Computed values

DFT-LDA gives Zr3S2Se2Te2 [P-3m1, trigonal] (P-3m1 chemical order, 0% hetero-pairs) (remark: doubtful: it includes the strain energy of another functional's geometry) a relative energy taking the P3m1 atomic ordering with 33% unlike-species pairs as zero of -4.700 meV/atom.